{"formula": "a-InGaZnO4 (low density, 5.53 g/cc)", "case": "O atom (bonded to 1 In, 1 Ga and 2 Zn; 3.24 Å from the defect) at interstitial H (charge +1; as a hydroxyl; nearest metals Zn at 2.5 Å, Ga at 2.7 Å, In at 2.8 Å, Zn at 2.9 Å and Zn at 3.0 Å)", "xc": "r²SCAN", "remark": "such values missed their lab check; a learned potential made the glass", "¹⁷O C_Q [MHz]": 3.05, "η (EFG)": 0.72}